Calculated properties

With r²SCAN+SOC, we obtain for a neutral La_Ca center in LaCaN4 in C2 (24-atom host supercell) a density of states within about 0.4 eV of the Fermi level of 0.455 states/eV per atom.